Relaxed structures from a DFT study of the reaction SiCl4* → SiCl3* + Cl* on Si-terminated NbSi2(10-12) precovered with 6.5 Br per nm²

They can include metastable forms and reference structures, such as a clean host or a free molecule. Learned potentials proposed many of the starting structures, and made any amorphous part.

A slab (Br10Nb27Si60), relaxed in rev-vdW-DF2 with the first 45 atoms held:
97
Lattice="14.3393 0 0 -4.658 10.7008 0 0 0 27.5" pbc="T T F"
Si 10.837 1.617 6
Si 6.56 2.243 6.037
Si -0.275 5.184 6
Si 9.787 5.81 6.037
Si 2.952 8.751 6
Si -1.325 9.377 6.037
Si 13.782 0.504 6.487
Si 2.67 4.071 6.487
Si 5.897 7.638 6.487
Nb 8.364 0.541 6.881
Si 4.105 1.081 6.863
Nb 11.592 4.108 6.881
Si 7.332 4.648 6.863
Nb 0.479 7.674 6.881
Si 10.559 8.215 6.863
Nb 0.284 2.986 7.313
Nb 3.511 6.553 7.313
Nb 6.738 10.12 7.313
Nb 1.702 0.082 7.744
Nb 4.929 3.648 7.744
Nb 8.156 7.215 7.744
Si 9.119 3.031 7.763
Si -1.993 6.598 7.763
Si 1.234 10.165 7.763
Si 12.238 1.901 8.138
Si 1.126 5.468 8.138
Si 4.353 9.035 8.138
Si 6.803 2.023 8.588
Si 2.526 2.649 8.626
Si 10.03 5.59 8.588
Si 5.753 6.216 8.626
Si -1.082 9.157 8.588
Si 8.981 9.783 8.626
Si 9.748 0.911 9.076
Si -1.364 4.478 9.076
Si 1.863 8.045 9.076
Nb 4.331 0.947 9.47
Si 0.071 1.487 9.451
Nb 7.558 4.514 9.47
Si 3.298 5.054 9.451
Nb 10.785 8.081 9.47
Si 6.525 8.621 9.451
Nb 10.589 3.393 9.901
Nb -0.523 6.96 9.901
Nb 2.704 10.526 9.901
Nb 12.008 0.502 10.279
Si 5.103 3.412 10.313
Nb 0.897 4.053 10.332
Si 8.332 7.014 10.312
Nb 4.128 7.639 10.284
Si -2.794 10.595 10.351
Si 8.215 2.283 10.69
Si 11.416 5.859 10.703
Si 0.356 9.439 10.702
Si 1.735 6.646 11.129
Si 4.961 10.216 11.136
Si 12.837 3.096 11.229
Si 5.95 5.986 11.205
Si 9.174 9.587 11.235
Si 2.698 2.403 11.263
Si 8.982 4.946 11.716
Si -2.145 8.487 11.704
Si 5.763 1.302 11.767
Nb 0.244 1.397 12.042
Nb 3.573 4.993 11.976
Nb 6.731 8.523 11.976
Si -0.76 5.441 12.11
Si 2.597 9.035 12.148
Si 10.431 1.817 12.155
Nb 3.438 0.186 12.435
Nb 6.634 3.789 12.36
Nb 9.81 7.397 12.407
Nb 8.039 0.855 12.849
Nb 0.114 7.994 12.831
Si 12.218 0.131 12.876
Nb 11.186 4.433 12.945
Si 1.286 4.5 12.931
Si 4.44 7.475 12.875
Si 4.306 2.785 13.073
Si 7.471 6.342 13.092
Si -3.617 9.926 13.142
Si 8.949 3.153 13.522
Si -2.231 6.766 13.479
Si 2.235 6.703 13.578
Si 5.122 9.763 13.73
Si 1.188 10.218 13.725
Si 12.395 2.262 13.821
Br 0.718 2.827 14.466
Br 6.731 5.064 14.914
Br 9.734 8.683 14.907
Br 3.752 1.462 14.952
Br -1.108 7.666 15.29
Br 8.444 1.879 15.456
Br 10.904 4.817 15.563
Br 5.504 9.165 15.907
Br 12.32 1.52 16
Br 1.574 9.845 15.988
